{"compound": "4H-carborundum", "system": "vanadium-on-Si substitution paired with a Sc-on-Si substitution, 4H polytype, charge +1, spin 1/2, on the quasi-cubic site of Si and the quasi-cubic site of Si, about C1 symmetry, nucleus: V with 4 C at 1.83 to 1.93 Å, part of the defect, 5.13 Å from the atom with the most spin", "method": "hybrid DFT (HSE06)", "remark": "not checked against measurements", "quadrupole coupling eQVzz/h of ⁵¹V [MHz]": 3.82, "field-gradient asymmetry η": 0.36}